SiOFBr⁻(g) → SiOBr⁻(g) + F(g); ωB97M-V//ωB97X-D3(BJ) (remark: not checked against measurements); dissociation energy at 0 K 4.45 eV
the gas-phase dissociation GeCl3I⁺ → GeCl3⁺ + I; ωB97M-V//ωB97X-D3(BJ) (remark: not checked against measurements); dissociation energy at 0 K 1.09 eV
the gas-phase dissociation Ag(CNMe)⁺ → Ag + CNMe⁺, CNMe: methyl isocyanide; ωB97M-V//ωB97X-D3(BJ) (remark: not checked against measurements); dissociation energy at 0 K 6.43 eV
loss of a neutral Br atom from gaseous NiBr⁻ to give Ni⁻; ωB97M-V//ωB97X-D3(BJ) (remark: not checked against measurements; includes a large, rough spin-orbit shift; the double hybrid and the other functionals disagree; a ground state's spin is unsure); dissociation energy at 0 K 3.74 eV
NbO(OH)2⁻(g) → Nb(OH)2⁻(g) + O(g); ωB97M-V//ωB97X-D3(BJ) (remark: not checked against measurements); dissociation energy at 0 K 7.65 eV
SiH3 neutral loss (Si5H12⁻ → Si(SiH3)3⁻, gas phase); ωB97M-V//ωB97X-D3(BJ) (remark: not checked against measurements); dissociation energy at 0 K 0.83 eV
gas-phase dissociation Mo(Me-amd)2⁺ → Mo(Me-amd) + Me-amd⁺ (rearranged), Me-amd: N,N'-dimethylacetamidinato; ωB97M-V//ωB97X-D3(BJ) (remark: not checked against measurements); dissociation energy at 0 K 7.55 eV
gas-phase reaction Sn(GeH3)Cl3⁻ → Sn(GeH3)Cl2 + Cl⁻; ωB97M-V//ωB97X-D3(BJ) (remark: not checked against measurements); dissociation energy at 0 K 1.96 eV
gas-phase reaction CrBr4⁻ → CrBr3 + Br⁻; ωB97M-V//ωB97X-D3(BJ) (remark: not checked against measurements; unsure, as CCSD(T) disagrees); dissociation energy at 0 K 2.75 eV
PH3 neutral loss (YCl3(PH3)⁻ → YCl3⁻, gas phase); ωB97M-V//ωB97X-D3(BJ) (remark: not checked against measurements); dissociation energy at 0 K 0.24 eV
gas-phase dissociation OsCp2⁺ → OsCp⁺ + Cp; ωB97M-V//ωB97X-D3(BJ) (remark: not checked against measurements); dissociation energy at 0 K 5.98 eV
gas-phase dissociation AlH3(NHMe2)⁺ → AlH3 + HNMe2⁺; ωB97M-V//ωB97X-D3(BJ) (remark: not checked against measurements); dissociation energy at 0 K 0.84 eV
dissociation of gaseous InCl(NH2)⁺ into In(NH2) and Cl⁺; ωB97M-V//ωB97X-D3(BJ) (remark: not checked against measurements); dissociation energy at 0 K 7.86 eV
gas-phase dissociation Al(EtCp)Me2⁻ (rearranged) → Al(EtCp)Me⁻ (rearranged) + CH3; ωB97M-V//ωB97X-D3(BJ) (remark: not checked against measurements; the ion is at best metastable); dissociation energy at 0 K 2.10 eV
gas-phase dissociation ZrCl3(NHMe)⁺ → ZrCl3⁺ + NHMe; ωB97M-V//ωB97X-D3(BJ) (remark: not checked against measurements); dissociation energy at 0 K 2.88 eV
gas-phase dissociation Cu(OH)(Me-amd)⁺ → Cu(Me-amd)⁺ + OH, Me-amd: N,N'-dimethylacetamidinato; ωB97M-V//ωB97X-D3(BJ) (remark: not checked against measurements; a ground state's spin is unsure); dissociation energy at 0 K 2.47 eV
gas-phase reaction SiH2(NCO)⁻ → SiH(NCO) + H⁻; ωB97M-V//ωB97X-D3(BJ) (remark: not checked against measurements); dissociation energy at 0 K 3.58 eV
the gas-phase dissociation PdOCl⁻ → PdCl + O⁻; ωB97M-V//ωB97X-D3(BJ) (remark: not checked against measurements; unsure, as CCSD(T) disagrees); dissociation energy at 0 K 4.03 eV
gas-phase dissociation Ni(CO)3(PMe3)⁺ → Ni(CO)3⁺ + PMe3; ωB97M-V//ωB97X-D3(BJ) (remark: not checked against measurements; far from the other functionals; the double hybrid and the other functionals disagree); dissociation energy at 0 K 2.06 eV
dissociation of gaseous TaOCl3⁺ into TaCl3 and O⁺; ωB97M-V//ωB97X-D3(BJ) (remark: not checked against measurements; a ground state's spin is unsure; spin-contaminated); dissociation energy at 0 K 10.33 eV
removal of one neutral iodine atom from SiFBr2I⁺ in vacuum to leave SiFBr2⁺; ωB97M-V//ωB97X-D3(BJ) (remark: not checked against measurements); dissociation energy at 0 K 1.04 eV
dissociation of gaseous NF2Br⁺ into NF2 and Br⁺; ωB97M-V//ωB97X-D3(BJ) (remark: not checked against measurements); dissociation energy at 0 K 1.86 eV
gas-phase dissociation GaMe(Me-amd)⁺ → Ga(Me-amd) + CH3⁺, Me-amd: N,N'-dimethylacetamidinato; ωB97M-V//ωB97X-D3(BJ) (remark: not checked against measurements); dissociation energy at 0 K 5.89 eV
gas-phase dissociation BCl2(NEt2)⁺ → BCl(NEt2)⁺ + Cl; ωB97M-V//ωB97X-D3(BJ) (remark: not checked against measurements); dissociation energy at 0 K 2.36 eV
dissociation of RhF(OH)⁺ into RhF⁺ and OH in the gas phase; ωB97M-V//ωB97X-D3(BJ) (remark: not checked against measurements); dissociation energy at 0 K 2.55 eV
removal of one neutral bromine atom from CoBr(CO)⁺ in vacuum to leave Co(CO)⁺; ωB97M-V//ωB97X-D3(BJ) (remark: not checked against measurements); dissociation energy at 0 K 2.03 eV
In⁺ + S dissociation channel of isolated InS⁺; ωB97M-V//ωB97X-D3(BJ) (remark: not checked against measurements); dissociation energy at 0 K 0.47 eV
gas-phase dissociation BH(OEt)⁺ → B(OEt) + H⁺; ωB97M-V//ωB97X-D3(BJ) (remark: not checked against measurements); dissociation energy at 0 K 9.67 eV
dissociation of gaseous Mg(SiH3)Cl⁺ into Mg(SiH3) and Cl⁺; ωB97M-V//ωB97X-D3(BJ) (remark: not checked against measurements); dissociation energy at 0 K 8.82 eV
gas-phase reaction WOCl4(C2H4)⁻ → WOCl3(C2H4) + Cl⁻; ωB97M-V//ωB97X-D3(BJ) (remark: not checked against measurements); dissociation energy at 0 K 2.71 eV
C2F3⁻(g) → C2F2⁻(g) + F(g), parent molecule: trifluorovinyl radical; ωB97M-V//ωB97X-D3(BJ) (remark: not checked against measurements); dissociation energy at 0 K 5.04 eV
rearranged RhHCl⁺ → RhH + Cl⁺ (gas phase); ωB97M-V//ωB97X-D3(BJ) (remark: not checked against measurements); dissociation energy at 0 K 8.33 eV